Calculations on ordered Ge$_{2}$Sn$_{0.5}$Si$_{0.5}$N$_{4}$ (space group Pm) with PBE yield a mean distance from Si to its 4 nearest neighbours of 1.800 Å and a mean distance from Sn to its 4 nearest neighbours of 2.001 Å.